Simulation summary

With r2SCAN on r2SCAN+rVV10 geometries, we obtain for a surface N atom (bonded to 3 Ga, and to B of the adsorbate; level with the adsorbate-free surface's top heavy atom) beside reacted BCl3 (split into BCl2 (on N) and Cl (on Ga)) on pristine GaN(10-10) (adsorbed at a surface density of 1.01 × 10¹⁴ per cm²) (remark: other products may be lower) a Bader charge of N (ground state) of -1.89 e and a Bader charge of N (with the core hole, counting its charge) of -1.52 e.

Calculations on an N atom (in C4H10N; bonded to H and C, and to Hf of the surface) of reacted SiH2(NHtBu)2 (split into C4H12NSi (on Hf and O) and C4H10N (on Hf)) on bare monoclinic HfO2(-111) (coverage 0.76 per nm²) with r2SCAN on r2SCAN+rVV10 geometries (remark: other products may be lower) yield a Bader charge of N (ground state) of -1.32 e, a Bader charge of N (with the core hole, counting its charge) of -1.24 e and an adsorbate's gain of Bader electrons with the core hole (which overstates the charge transfer) of 0.28.